Calculated properties

cubic CdF2, at p = 4 GPa
functional: PBE+D3
CBM effective mass: 0.38 m_e
lab value: CdF2 (Fm-3m) at ambient pressure: electron mass 0.4 m_e

TiO2-II
functional: SevenNet-0 (machine-learned potential)
relative total energy (P21/c phase taken as zero): -44.87 meV atom⁻¹

Li2PbSn [P4/mmm], -3% uniaxial strain along [110]
functional: DFT-PBE
avg. transverse strain ε_T: 1.007 %

Pd2Pb3 [P-3m1]
functional: DFT-PBEsol
calculated band gap E_g: 0.00 eV

AgInAsCl [I2_12_12_1], biaxial ε_∥ = +1%, (001) plane
functional: optB88-vdW
cell volume per atom: 28.7 Å³/atom

CuFeV4O12 [P-1]
functional: CHGNet 0.3.0 (machine-learned potential)
cell volume per atom: 13.4 Å³/atom

Zn2ZrGeO6 [R3]
functional: rigid-ion Morse (force field)
bulk elastic modulus: 215 GPa

Si3P4 [P31c]
functional: DFT-PBEsol
reciprocal of the direction-averaged inverse hole effective mass: 1.408 m_e
G_VRH: 34.10 GPa
aggregate Young's modulus Y (VRH): 87.04 GPa
c11: 116.3 GPa
c12: 44.91 GPa